compound	space group	system	theory	remark	highest zone-center phonon [cm⁻¹]
In4B2P3As3	P3m1	-	PBEsol	without LO-TO splitting	715
C14H10N2	P2_1/c	P = 0.5 GPa	HSE06+D3(BJ)	without LO-TO splitting	3619